Compound	System	Method	Remark	Arrhenius activation energy of the surface reaction starting from the adsorbed state at 250 °C [eV]	log10[k(250 °C)/s⁻¹] for the adsorbed precursor state reacting	log10 k_r (reverse reaction, k_r in s⁻¹) at 250 °C	log10(r_fwd / s⁻¹) per site at 250 °C, reverse reaction neglected
methylated amorphous SiO2 (a model of SiOCH), with 2.8 Si-CH3 and 1.4 OH per nm², carrying the product of C-H* + RuO4 → C-(RuO4·H)*	reaction RuO2(OH)(μ-O)* + H2 → RuHO(OH)2(μ-O)*, A = 1.45 nm², P = 10 Pa	transition-state theory on HSE06-D3(BJ)//r2SCAN+rVV10	not checked against measurements; one patch of a glass that a learned potential made; the slab may have a lower form	1.21	-1.0	-6.5	-9.0